Simulation summary

| compound | symmetry | system | functional | remark | result |
|---|---|---|---|---|---|
| niobium diselenide (NbSe2) | P6_3/mmc | point defect Hf_Nb (site 1 of 2), 1 in every 12 substituted | LDA | - | density of states within about 0.4 eV of the Fermi level 0.610 states/eV per atom |
| Be1 Hg2 Te5 Zn2 | Pm | - | PET-OMAD-S (machine-learned potential) | - | energy of formation -0.24 eV per atom |
| H-type lanthanum disilicate | P-1 | neutral point defect V_La (site 2 of 4), cell size N_atoms = 44 | GGA-PBEsol | - | calculated widest gap near the Fermi level 4.008 eV; calculated gap between filled and empty levels 0.000 eV |
| CsBeBr3 | R3m | neutral Br vacancy, 35-atom cell | GGA-PBEsol | - | calculated widest gap near the Fermi level 2.442 eV; calculated gap between filled and empty levels 1.223 eV |
| Al3 Cu1 Ni2 | P4/mmm | point defect Mn_Cu, 1 in every 4 substituted | HSE | doubtful | substitution energy 0.66 eV |
| Mg2GeO4 | Pbam | (010) surface, 4.5 Å film | HSE | - | ionization potential 6.82 eV |
| Hf1 Pt1 Si1(010) surface | P2_1/m | d_slab = 7.8 Å | GGA-PBEsol | - | density of states within about 0.2 eV of the Fermi level 0.616 states/eV per atom |
| Mo2 Se5 Te1 V1 | Cm | isolated sheet, 2-layer slab | LDA | - | net moment 0.08 μB per atom |
| MgLa2Ge2 | P4/mbm | neutral Ge-on-Mg antisite, 30-atom cell, from the pure elements | PET-OMat-S (machine-learned potential) | - | defect formation energy 0.11 eV |
| Al3 Cu2 Ni2(11-20) surface | R3m | d_slab = 6.7 Å | EAM (force field) | - | surface energy 1.41 J/m² |
| MnP-type FeAs | Pnma | (001) surface, 5.9 Å film | HSEsol | not the ground state | density of states within about 0.2 eV of the Fermi level 0.198 states/eV per atom; spin polarisation near the Fermi level -22.37 %; largest spin moment on one atom 2.938 μB |
| Ir6CoGa5 | Immm | - | HSE | - | net moment 0.23 μB per atom |